Simulation summary

formula & space group & case & theory & ⟨d_NN⟩ [Å] & distance between the top and bottom atomic planes of the slab [Å] & shortest nearest-neighbor distance [Å] \\
\hline
orthorhombic PtSi & Pnma & (010) surface, 5.4 Å film & GGA-PBEsol & 2.377 & 3.502 & 2.360 \\
ScMg2 & P6_3/mmc, hexagonal & (10-10) slab, 5.5 Å slab & r²SCAN & 3.114 & 3.562 & 3.062 \\